{"formula": "Ti₂AlC", "sg": "R3m", "xc": "r²SCAN", "stiffness matrix element C11 [GPa]": 319, "stiffness matrix element C12 [GPa]": 70.1, "stiffness matrix element C13 [GPa]": 60.0, "stiffness matrix element C33 [GPa]": 291, "stiffness matrix element C44 [GPa]": 110, "stiffness matrix element C14 [GPa]": -1.4}
{"formula": "Mg₂NbPt₃", "sg": "P4/mmm", "xc": "r²SCAN", "interband part of Im ε(ω) at a photon energy of 0.5 eV": 36, "interband part of Im ε(ω) at a photon energy of 0.75 eV": 40, "interband part of Im ε(ω) at a photon energy of 1 eV": 37, "interband part of Im ε(ω) at a photon energy of 1.25 eV": 41, "interband part of Im ε(ω) at a photon energy of 1.5 eV": 38, "interband part of Im ε(ω) at a photon energy of 2 eV": 18}
{"formula": "RbScF4", "sg": "Cmcm", "xc": "r²SCAN", "energy separation between the two highest valence bands [eV]": 0.09}
{"formula": "Y₂MgGeO₆", "sg": "R3̄", "xc": "r2SCAN shifted to the HSE06 gap", "no(589 nm)": 1.98, "refractive index for 589 nm light polarised parallel to the c-axis": 1.93}
{"formula": "Rb2KAsO4", "sg": "I-42m", "xc": "HSE06", "calculated minimum direct energy gap [eV]": 5.00, "bandgap calculated with spin–orbit coupling (SOC) [eV]": 4.78}
{"formula": "Ba₂PdGa₃Ge₄", "sg": "P4̄m2", "xc": "r²SCAN", "barium 5p occupation number per atom": 5.9, "centroid of the occupied Ba 5p PDOS (EF = 0) [eV]": -13.79, "palladium 4d occupation number per atom": 9.4, "centroid of the occupied Pd 4d PDOS (EF = 0) [eV]": -2.94, "gallium 4s occupation number per atom": 1.2, "centroid of the occupied Ga 4s PDOS (EF = 0) [eV]": -6.77}
{"formula": "Tl₂Nb₆VCl₁₈", "sg": "R3̄", "xc": "r2SCAN+U", "electric field gradient Vzz at V [×10²¹ V/m²]": -0.147, "η of the EFG at V": 0.00, "absolute value of the nuclear quadrupole coupling constant of vanadium [MHz]": 0.185, "highest NQR transition frequency for V [MHz]": 0.040}
{"formula": "Sc₇Rh₂S₂", "sg": "Imm2", "xc": "r²SCAN", "electric field gradient Vzz at Rh [×10²¹ V/m²]": -14.4, "η of the EFG at Rh": 0.79}
{"formula": "Ti2FeAl", "sg": "P4/mmm", "xc": "r²SCAN", "CIE 1976 lightness": 78, "CIELAB a*": -2, "b*": -1, "CIELAB chroma C*": 2}
{"formula": "Rb₃PuO₄(OH)₂·H₂O", "sg": "P2₁/c", "xc": "r²SCAN", "formation energy per atom [eV/atom]": -1.8}
{"formula": "SrAgGa₂Ge", "sg": "Imm2", "xc": "r²SCAN", "average QTAIM charge of Sr [e]": 1.38, "average QTAIM charge of Ag [e]": -0.41, "average QTAIM charge of Ga [e]": -0.11, "average QTAIM charge of Ge [e]": -0.74}
{"formula": "NpBr₄Cl₂", "sg": "P1̄", "xc": "r2SCAN+rVV10", "net magnetic moment μ [Bohr magnetons per atom]": 0.0}
{"formula": "PdCuSb₄", "sg": "P2₁/c", "xc": "r²SCAN", "interband part of Im ε(ω) at a photon energy of 3 eV": 16, "interband part of Im ε(ω) at a photon energy of 5 eV": 4.8}
{"formula": "GaHfTe", "sg": "P4/nmm", "xc": "r²SCAN", "gallium 4s occupation number per atom": 1.1, "centroid of the occupied Ga 4s PDOS (EF = 0) [eV]": -6.03, "gallium 4p occupation number per atom": 2.2, "centroid of the occupied Ga 4p PDOS (EF = 0) [eV]": -2.66, "hafnium 5d occupation number per atom": 3.1, "centroid of the occupied Hf 5d PDOS (EF = 0) [eV]": -2.46}
{"formula": "Rb₃Ca₂Br₂Cl₅", "sg": "I4/mmm", "xc": "r2SCAN+rVV10 shifted to the HSE06 gap", "no(589 nm)": 1.65, "refractive index for 589 nm light polarised parallel to the c-axis": 1.67}
{"formula": "Rb₂ZrBr₄F₂", "sg": "C2/m", "xc": "r2SCAN+rVV10", "average QTAIM charge of Rb [e]": 0.87, "average QTAIM charge of Zr [e]": 2.51, "average QTAIM charge of Br [e]": -0.68, "average QTAIM charge of F [e]": -0.76}
{"formula": "RbPu₂Br₇", "sg": "Cmmm", "xc": "r2SCAN+rVV10 shifted to the HSE06 gap", "n (E ∥ a, λ = 589 nm)": 1.84, "refractive index n along [010] at λ = 589 nm": 1.87, "refractive index for 589 nm light polarised parallel to the c-axis": 1.80}
{"formula": "Y₂CoAl₃", "sg": "R3̄m", "xc": "r²SCAN", "free-carrier plasma frequency [eV]": 3.11, "root-mean-square Fermi velocity [×10⁵ m/s]": 3.67, "resistivity–mean free path product (ρλ) [×10⁻¹⁶ Ω m²]": 19.8, "ħω_p,min [eV]": 2.59, "Drude plasma energy (maximum over directions) [eV]": 3.34, "ρ × λ (best axis) [×10⁻¹⁶ Ω m²]": 17.6}
{"formula": "Cs₃La₂YSe₆", "sg": "C2/m", "xc": "r2SCAN+rVV10", "formation energy per atom [eV/atom]": -2.1}
{"formula": "Ca6Sn2NSe", "sg": "Fm-3m", "xc": "r2SCAN+rVV10", "stiffness matrix element C11 [GPa]": 96.5, "stiffness matrix element C12 [GPa]": 24.5, "stiffness matrix element C44 [GPa]": 27.1}
{"formula": "CsW₃Cl₉", "sg": "P3̄", "xc": "HSE06", "largest magnitude of the magnetisation integrated over one W-centred atomic sphere [Bohr magnetons]": 0.97}
{"formula": "Cs₃CuHg₂F₉", "sg": "C2/m", "xc": "r2SCAN+U", "formation energy per atom [eV/atom]": -2.3}
{"formula": "Ag₄RhF₇", "sg": "F4̄3m", "xc": "r²SCAN", "rigidity modulus [GPa]": 3.7, "Young modulus [GPa]": 11.0, "Poisson's coefficient ν": 0.47, "density [g cm⁻³]": 5.02, "bulk modulus [GPa]": 66.2, "elastic anisotropy index Aᵁ": 0.05}
{"formula": "ordered Ba₀.₈Sr₀.₂Cl₂", "sg": "I4/m", "xc": "r2SCAN+rVV10", "CBM effective mass [mₑ]": 1.20}